{"compound": "Rh(CH₂CHCH₂)(CH₂CHCH) on the Al-precovered (11.9 atoms nm⁻²), Al/Rh-terminated RhAl(110) surface", "system": "1.01 nm² cell", "method": "rev-vdW-DF2", "work function change on adsorption [eV]": -0.71, "highest harmonic wavenumber of the adsorbate [cm-1]": 3126}
{"compound": "Al(CH3CH(CH2)CH3)(iPr-amd) adsorbed on Al-terminated NiAl(100)", "system": "iPr-amd: N,N'-diisopropylacetamidinate", "method": "rev-vdW-DF2", "work function change on adsorption (one adsorbate per 1.49 nm²) [eV]": -0.68, "highest harmonic wavenumber of the adsorbate [cm-1]": 3054}
{"compound": "Al(CH3) adsorbed on Al-terminated Al3Ta(110) precovered with 9.3 C per nm²", "system": "1.4 nm² cell", "method": "rev-vdW-DF2", "remark": "the surface itself rearranges; the layer rearranges into a lower form than its reference; the layer has a lower arrangement that the search missed; the search may have missed a lower arrangement of the layer; may include a further rebuilding of the surface", "work function change on adsorption [eV]": 0.16, "highest harmonic wavenumber of the adsorbate [cm-1]": 3009}
{"compound": "adsorbed SiH₂I₂ on bare Ti(0001)", "system": "coverage 0.84 per nm², reacted: split into SiH (on Ti), H (on Ti) and 2 × I (on Ti), 1 Si-H and 2 I-Si bonds opened", "method": "r2SCAN+rVV10", "remark": "the slab's magnetism is unchecked; the slab's magnetism is probably much exaggerated", "work function change on adsorption [eV]": 0.10, "magnitude of the adsorbate's Hirshfeld spin moment [μB]": 0.31}
{"compound": "HCN on the Al-precovered (15.6 atoms nm⁻²), Al/Ir-terminated IrAl(110) surface", "system": "1.02 nm² cell", "method": "rev-vdW-DF2", "work function change on adsorption [eV]": -0.39, "highest harmonic wavenumber of the adsorbate [cm-1]": 3026}
{"compound": "Co(CO)₃(NO) on the Al-precovered (14.3 atoms nm⁻²), Al/Co-terminated CoAl(110) surface", "system": "0.91 nm² cell", "method": "rev-vdW-DF2", "remark": "the surface itself rearranges; the layer rearranges into a lower form than its reference; an adsorbed state may be short-lived", "work function change on adsorption [eV]": 0.75, "highest harmonic wavenumber of the adsorbate [cm-1]": 2021}